Simulation summary

rhombohedral CdGaSbTe (space group R3m, rhombohedral), gap: HSE06, wavelength: 589, thickness: 500
functional: r2SCAN
calculated E$_{P}$ at the smallest direct gap: 8.42 eV

rhombohedral Ti$_{4}$WC$_{4}$N (space group R$\bar{3}$m, rhombohedral)
functional: r2SCAN
net spin moment: 0.00 μB/atom

tetragonal CaMg$_{2}$H$_{6}$(100) surface (space group P4/mmm, tetragonal)
functional: r2SCAN+rVV10
valence band maximum below the vacuum level: 4.62 eV

tetragonal Zn$_{2}$InSe$_{4}$ (space group I$\bar{4}$, tetragonal)
functional: phonons alone in r2SCAN, at 300 K
electronic mean free path ℓ at T = 300 K from r²SCAN, with any spin–orbit coupling correction included: 4.5 nm
intrinsic (phonon-limited) resistivity ρ$_{e}$-ph at T = 300 K (r²SCAN plus SOC correction, if any): 59.88 uOhm cm

Ta2Te2S (space group P21/m)
functional: PBEsol with the coupling to phonons, with spin-orbit coupling
γ (with SOC): 8.18 mJ/(mol K²)

orthorhombic DyTiFe$_{5}$Co$_{6}$(121) surface (space group Imm2, orthorhombic)
functional: r2SCAN
γ$_{surf}$: 2.23 J/m²

tetragonal Sc$_{2}$CoGe$_{2}$ (space group P4/mbm, tetragonal)
functional: r2SCAN
site magnetic moment (max.): 1.45 μ_B
μ$_{0M}$: 0.14 T
absolute spin polarisation at the Fermi level: 38 %
energetic preference for ferromagnetism over the lowest-lying alternative ordering: 21 meV per magnetic atom

CoMnV4O12 (space group C2)
functional: r2SCAN+U
calculated energy gap: 1.87 eV

rhombohedral ordered Bi$_{2}$Se$_{1.5}$S$_{1.5}$ (space group R3m, rhombohedral)
functional: r2SCAN+rVV10
net spin moment: 0.00 μB/atom

trigonal BaSb$_{2}$O$_{6}$ (space group P$\bar{3}$1m, trigonal), temperature: 300, mass of: Sb, mass: 180.9
functional: Boltzmann equation in r2SCAN, with Sb's mass set to 180.9
average lattice thermal conductivity at 300 K (BTE, r2SCAN) with the atomic mass of one element changed: 7.63 W/(m K)
largest principal value of the r2SCAN BTE lattice thermal conductivity tensor at 300 K with the mass of one element artificially altered: 9.48 W/(m K)
lowest directional κ$_{L}$ at 300 K (r2SCAN, phonon BTE, mass of one element altered): 3.94 W/(m K)
κ$_{lat}$ anisotropy ratio (max/min) at 300 K from the r2SCAN phonon BTE with mass substitution on a single element: 2.41
r2SCAN BTE isotope-pure κ$_{ph}$ at T = 300 K, averaged over directions, with one element assigned a different mass: 7.69 W/(m K)
average frequency-normalised phonon broadening at 300 K from Boltzmann transport in r2SCAN with a modified mass for one element: 0.86 %

rhombohedral Hf$_{2}$CN (space group R$\bar{3}$m, rhombohedral)
functional: Eliashberg theory (on r2SCAN's linear response, with PBEsol's spin-orbit correction)
r2SCAN electronic specific heat coefficient γ, including any spin-orbit correction: 3.05 mJ/(mol K²)
anisotropic Migdal–Eliashberg critical temperature T$_{c}$ (r²SCAN, SOC-corrected where applicable): 1.6 K
EPC constant λ: 0.47
isotropic Eliashberg T$_{c}$: 1.5 K
r2SCAN London penetration depth λ$_{L}$ in the clean limit, including any SOC correction: 34 nm
ξ$_{0}$ (clean limit, r2SCAN + any SOC correction): 612 nm

tetragonal InSb$_{2}$Te (space group P4/mmm, tetragonal)
functional: LDA
volume per atom: 28.1 Å³ per atom